Within r2SCAN meta-GGA, LiV3O4 (space group Pm-3m, cubic) is found to have an atomic volume of 9.1 Å³/atom.

Na2NbSbO6 (space group R-3, rhombohedral) was studied in r2SCAN meta-GGA, where its crystallographic density Dx equals 5.08 g/cm^3, its energy relative to competing phases equals 16 meV atom⁻¹ and its E_coh per atom equals 5.07 eV per atom.

Zr5Ga3 (space group P63/mcm, hexagonal) was studied in r2SCAN meta-GGA, where its bulk modulus K equals 113 GPa.

Within r2SCAN meta-GGA, Sc8ThSi2S9 (space group C2/m, monoclinic) is found to have a net magnetic moment μ of 0.00 μB per atom.

Within r2SCAN meta-GGA, the Ca4Ir7As6(111) surface (space group Im-3m, cubic) (remark: on (111), C next to Ca and Ir, H to Ir) is found to have an adsorption energy ΔE_ads of CH4 dissociated into neighboring fragments, calculated with r2SCAN of -0.51 eV.

the Mg2Ru4Al3(001) surface (space group I4/mmm, tetragonal) was studied in r2SCAN meta-GGA, where its WF equals 3.03 eV.

NaCaReO5 (space group P4/nmm) was studied in r2SCAN meta-GGA, where its calculated energy gap equals 2.17 eV.

Within r2SCAN meta-GGA, Zr3AgHg2 (space group Cmmm, orthorhombic) is found to have an atomic volume of 20.8 Å³/atom.

Within r2SCAN meta-GGA, Ni5Pt4 (space group I4/mmm, tetragonal) is found to have a formation energy per atom of -0.10 eV per atom.

Within r²SCAN+rVV10, RbAg2NbS4 (space group I222) is found to have a calculated energy gap of 0.51 eV.

Co3Ni12Bi (space group P4/mmm, tetragonal) was studied in r2SCAN meta-GGA, where its maximum magnetic moment on an individual atom equals 2.10 μB, its volume magnetization μ0M equals 0.88 T, its modulus of the electron spin polarization P(EF) equals 73 % and its energy of the lowest non-ferromagnetic order relative to the ferromagnetic state equals 18 meV per magnetic atom.

Within r²SCAN+rVV10, GdSnI8O23F (space group P1, triclinic) is found to have a crystallographic density Dx of 5.07 g/cm^3, an energy relative to competing phases of 53 meV atom⁻¹ and an E_coh per atom of 3.28 eV per atom.

La3BeCN2 (space group P4/mmm) was studied in r2SCAN meta-GGA, where its net magnetic moment μ equals 0.00 μB per atom.

Within RPBE, WAlGe (space group P3212, trigonal) (slab: large) is found to have a H adsorption energy (RPBE) of -0.39 eV.

Within HSEsol, Ba8Sr7Ca8EuMo8O48 (space group P1, triclinic) is found to have a crystallographic density Dx of 5.58 g/cm^3 and an energy relative to competing phases of 9 meV atom⁻¹.

Within r2SCAN meta-GGA, the Co5Ni3Pt7(010) surface (space group Cmmm, orthorhombic) is found to have a r2SCAN molecular adsorption energy of H2O of -0.29 eV.

Within r2SCAN meta-GGA, the AgAsO2F2(001) surface (space group Cmmm, orthorhombic) is found to have a γ_surf of 0.46 J m⁻².

monoclinic barium bismuthate (space group C2/m, monoclinic) was studied in r2SCAN meta-GGA, where its net magnetic moment μ equals 0.00 μB per atom.

Within r2SCAN meta-GGA, the (011) surface of RhPO4 (space group Cmcm) is found to have a γ_surf of 1.38 J m⁻².

Within HSE06 hybrid DFT, WMoTeSe3 (space group Cm, monoclinic) is found to have a calculated direct gap Eg^dir of 1.19 eV, a calculated band gap in the presence of spin-orbit coupling of 0.90 eV, a crystallographic density Dx of 7.38 g/cm^3 and an energy relative to competing phases of 27 meV atom⁻¹.

Within r2SCAN meta-GGA, V5S9 (space group C2/m, monoclinic) is found to have a formation energy per atom of -1.08 eV per atom.

Within r2SCAN meta-GGA, NiSn2 (space group Fm-3m, cubic) is found to have a crystallographic density Dx of 8.14 g/cm^3, an energy relative to competing phases of 14 meV atom⁻¹ and a DOS at EF of 0.37 per eV per atom.

Within r2SCAN meta-GGA, Mg2TlSn2As5 (space group C2, monoclinic) is found to have a crystallographic density Dx of 5.08 g/cm^3, an energy relative to competing phases of 41 meV atom⁻¹ and an E_coh per atom of 2.94 eV per atom.

Within r2SCAN meta-GGA, the Ac3Os4Ge13(103) surface (space group I-4m2, tetragonal) is found to have a γ_surf of 0.90 J m⁻².

Within r2SCAN meta-GGA, SrBe3O4 (space group P-62c) is found to have a crystallographic density Dx of 3.64 g/cm^3, an energy relative to competing phases of -11 meV atom⁻¹ and an E_coh per atom of 6.04 eV per atom.

ordered WTe1.5Se0.5 (space group Pmn21, orthorhombic) was studied in r²SCAN+rVV10, where its net magnetic moment μ equals 0.00 μB per atom.

Within r²SCAN+rVV10, mercury(II) metavanadate (space group P-1, triclinic) is found to have a net magnetic moment μ of 0.00 μB per atom.

BaAu2SiSe4 (space group I222, orthorhombic) was studied in HSE06 hybrid DFT, where its calculated energy gap equals 1.36 eV.

spinel cadmium gallate was studied in the study of doping limits (r²SCAN, against HSE06's band edges), where its lowest Fermi level attainable by p-type doping, referenced to the VBM equals 2.52 eV and its depth of the n-type pinning level below the bottom of the conduction band equals -0.56 eV.

Ac2BeO4 (space group P21/c, monoclinic) was studied in r2SCAN meta-GGA, where its net magnetic moment μ equals 0.00 μB per atom.

Within r2SCAN meta-GGA, Eu6ClF13 (space group P21/c) is found to have a crystallographic density Dx of 6.64 g/cm^3, an energy relative to competing phases of 8 meV atom⁻¹, an E_coh per atom of 5.41 eV per atom and a DOS at EF of 1.45 per eV per atom.

Within r2SCAN meta-GGA, SrAcAlTiO6 (space group F-43m) is found to have a bulk modulus K of 195 GPa.